First-principles data

Crystal  Case  Theory  Remark  Axial hyperfine parameter b for ¹⁸³W (with A∥ = a + 2b) [MHz]
bixbyite In₂O₃  In vacancy complexed with a W atom occupying an In lattice site, charge +1, spin 1/2, on the In site with 6 O at a mean 2.18 Å and the In site with 6 O at a mean 2.19 Å, about C1 symmetry, nucleus: W with 6 O at 1.78 to 2.15 Å, part of the defect, 5.44 Å from the atom with the most spin  DD-PBE0 on HSE06 geometries  transition-metal guests' couplings missed their lab check; this charge is never the stable one; the isotropic part lacks core polarization  0.02
diamond cubic Si  substitutional W dopant, charge -1, spin 1/2, about D2d symmetry, nucleus: W with 4 Si at 2.41 Å, part of the defect and with the most spin  PBEsol on HSE06 geometries  transition-metal guests' couplings missed their lab check; the orbital term is left out, and may be large; the isotropic part lacks core polarization  14.4